DFT results

| formula | system | method | quadrupole coupling eQVzz/h of ⁶⁹Ga [MHz] | net spin on the atom (in its Voronoi cell) [electrons] |
|---|---|---|---|---|
| gallium(III) nitride | lithium-sulfur pair (Li(Ga)–S(N)), charge 0, spin 1/2, about Cs symmetry, nucleus: Ga with 4 N at 1.92 to 1.97 Å, 1.97 Å from the atom with the most spin | PBEsol on HSE06 geometries | 12.7 | 0.001 |